With r²SCAN+rVV10, we obtain for a freestanding ZrO2 membrane with (111) faces and 6 cation layers, derived from the polar oIII polymorph (Pca2_1) (polar direction [001], 1×2 periodicity, 2 each of OH⁻/H⁺ adsorbed on the positive/negative surface, 2 Zr-site Al and 1 V_O, all per 92 Å² cell, dopants in the film's center) (remark: not checked against measurements) a mean effective co-ordination number of aluminum of 5.0, a mean distance from Al to its bonded neighbours of 1.915 Å, an average q_Bader(Al) of 2.51 e, a minimum distance between aluminum atoms of 3.95 Å, a shortest Al–V_O distance of 2.51 Å and an average bond vector change in regions remote from the dopants of 0.03 Å.